As4BIn5P2 (P1, #1)
functional: PET-OMAD-S+D3(BJ) (machine-learned potential)
compression modulus: 56 GPa

Hg3PbSe2Te2 (Pm, #6)
functional: SevenNet-l3i5 (machine-learned potential)
remark: without LO-TO splitting
highest Γ-point phonon frequency: 153 1/cm

cubic perovskite O3SrW, in the BaWO3 lattice
functional: LDA
average DOS within approximately ±0.2 eV of the Fermi level: 0.353 states/eV per atom

MoO8V3 (C2/m, #12), -1.5% (001) biaxial strain
functional: PBEsol
net magnetization: 0.25 Bohr magnetons per atom